Simulation summary

Formula  Case  Theory  Remark  Log10 of the rate constant of the forward reaction in s⁻¹ (250 °C)
bare Cu(111) slab  reaction 2 CH3SO3* → C2H6SO3* + SO3* at a full inhibitor layer of methanesulfonic acid (bound by MeSO3H → CH3SO3* + ½ H2; 5.4 per nm²), 1.48 nm² of surface per supercell  transition-state theory on optB88-vdW//r²SCAN+rVV10  r2SCAN+rVV10 missed its lab check on layers' densities and losses; with estimated vibrations  -3.2
bare Ru(0001) slab  reaction C3H7O* → C3H6 + O* + H* at a full inhibitor layer of isopropanol (bound by iPrOH → C3H7O* + ½ H2; 3.8 per nm²), 1.57 nm² of surface per supercell  transition-state theory on optB88-vdW//r²SCAN+rVV10  r2SCAN+rVV10 missed its lab check on layers' densities and losses; the saddle may be that of another motion; with estimated vibrations  4.2
OH-terminated amorphous Al$_2$O$_3$ (7.2 OH nm⁻²)  reaction C2H2N3* + H* → triazole at a full inhibitor layer of 1,2,4-triazole (bound by triazole + OH* → C2H2N3* + H2O; 2.7 per nm²), 1.11 nm² of surface per supercell  transition-state theory on optB88-vdW//r²SCAN+rVV10  r2SCAN+rVV10 missed its lab check on layers' densities and losses; one patch of a glass that a learned potential made; the slab has a lower form; with estimated vibrations  -7.6
amorphous HfO2 with 6.7 OH per nm²  reaction C4H10O3P* + H* → C4H10 + HO3P* at a full inhibitor layer of butylphosphonic acid (bound by BuPO3H2 + OH* → PC4H10O3* + H2O; 3.3 per nm²), 1.19 nm² cell  transition-state theory on HSE06-D3(BJ)//r²SCAN+rVV10  r2SCAN+rVV10 missed its lab check on layers' densities and losses; one patch of a glass that a learned potential made; other bonds change too; with estimated vibrations  -21.2
amorphous WO3 with 4.1 OH per nm² (a model of tungsten's native oxide)  reaction C2H5O* → C2H4 + O* + H* at a full inhibitor layer of ethanol (bound by EtOH + OH* → C2H5O* + H2O; 3.4 per nm²), 1.46 nm² cell  transition-state theory on optB88-vdW//r²SCAN+rVV10  r2SCAN+rVV10 missed its lab check on layers' densities and losses; a lower path may exist; may be too low, as electrons probably enter the slab's coarsely sampled conduction band; one patch of a glass that a learned potential made; with estimated vibrations  -1.4